Simulation summary

YMoC2 (Pnma, #62)
functional: DFT-r2SCAN
G: 112 GPa
elastic modulus (E): 284 GPa

ScCo3Al2 (P-3m1)
functional: DFT-r2SCAN
G: 96 GPa
elastic modulus (E): 231 GPa

SrAu3Ge (P4/nmm, #129)
functional: DFT-r2SCAN
G: 23 GPa
elastic modulus (E): 64 GPa

Mn2VO3(PO4) (Cm, #8)
functional: r2SCAN+U
G: 36 GPa
elastic modulus (E): 96 GPa

ZnAs2 (P21/c)
functional: r2SCAN+rVV10
G: 35 GPa
elastic modulus (E): 88 GPa

GePN3 (P21, #4)
functional: DFT-r2SCAN
G: 95 GPa
elastic modulus (E): 225 GPa

Nb4O5 (Cmmm)
functional: DFT-r2SCAN
G: 116 GPa
elastic modulus (E): 297 GPa

In3S (R-3m, #166)
functional: r2SCAN+rVV10
G: 20 GPa
elastic modulus (E): 51 GPa

Cr2Rh3 (Cmcm, #63)
functional: DFT-r2SCAN
G: 104 GPa
elastic modulus (E): 264 GPa

BaSrMo2O6 (Fm-3m, #225)
functional: DFT-r2SCAN
G: 93 GPa
elastic modulus (E): 239 GPa

TiIn (P4/mmm, #123)
functional: DFT-r2SCAN
G: 57 GPa
elastic modulus (E): 143 GPa

Cu2O3 (R-3c, #167)
functional: r2SCAN+U
G: 97 GPa
elastic modulus (E): 251 GPa